* HfRu2In2 (I4/mmm, no. 139), (001) surface plane: r2SCAN electron work function 3.36 eV
* inverse spinel NiAl2O4 (Imma, no. 74): r2SCAN density 4.53 g/cm³, formation energy with respect to competing phases 19 meV per atom, cohesive energy per atom 6.00 eV per atom; vs experimental value: NiAl2O4 (spinel, Fd-3m): density 4.45 g/cm³